Crystal, Symmetry, Functional, Result, observed
tetragonal Ba₂Mn₅N₅, "I4/m, tetragonal", DFT (r2SCAN), ρ 5.66 g cm⁻³; decomposition energy ΔEd (compound minus competing phases) 41 meV atom⁻¹; crystal binding energy relative to isolated atoms 4.32 eV/atom; DOS at the Fermi level 0.40 per eV per atom, -
monoclinic BaCo₂GeO₆, "C2/c, monoclinic", r²SCAN+U, ρ 5.42 g cm⁻³; decomposition energy ΔEd (compound minus competing phases) -10 meV atom⁻¹, -
cascandite (CaScSi₃O₈(OH)), -, DFT (r2SCAN), ρ 3.02 g cm⁻³; decomposition energy ΔEd (compound minus competing phases) -3 meV atom⁻¹; crystal binding energy relative to isolated atoms 6.25 eV/atom, -
BiFeO3, P63cm, r²SCAN+rVV10, ρ 7.85 g cm⁻³; decomposition energy ΔEd (compound minus competing phases) 100 meV atom⁻¹; crystal binding energy relative to isolated atoms 4.65 eV/atom, BiFeO3 (R3c): density = 8.38 g/cm³ (bulk)